Simulation summary

PBEsol on HSE06 geometries gives an N vacancy (charge 0; spin moment 1 μB; 5.8 Å into the amorphous Si3N4 from the interface; nearest its centre are Si at 1.7 Å, Si at 1.8 Å and N at 2.5 Å) in a stack of SiO<sub>2</sub>-on-Si<sub>3</sub>N<sub>4</sub> structure (remark: atoms' shifts narrowly missed their lab check; one small model of the interface; atoms move off their sites) an initial-state N 1s binding-energy shift caused by the defect (one atom 3.3 Å from the defect's centre, the higher in value of 2 sorts there) of -0.02 eV, an initial-state Si 2p binding-energy shift caused by the defect (one atom 3.4 Å from the defect's centre, the lower in value of 2 sorts there) of -0.87 eV, an initial-state Si 2p binding-energy shift caused by the defect (one atom 3.4 Å from the defect's centre, the higher in value of 2 sorts there) of 0.01 eV and an initial-state N 1s binding-energy shift caused by the defect (one atom 3.5 Å from the defect's centre) of -0.22 eV.